Computed values

1. solid C18H54AsN3Si6 (SMILES C[Si](C)(C)N([As](N([Si](C)(C)C)[Si](C)(C)C)N([Si](C)(C)C)[Si](C)(C)C)[Si](C)(C)C), molecular crystal, space group P21/c, 4 formula units per primitive cell, an ordered model of a disordered crystal: rev-vdW-DF2 ⟨As–N⟩ 1.935 angstrom, ⟨Si–N⟩ 1.773 angstrom, ⟨Si–C⟩ 1.886 angstrom, min. intermol. H-H dist. 2.07 angstrom, shortest intermolecular C···H distance 2.83 angstrom, min. intermol. C-C dist. 3.53 angstrom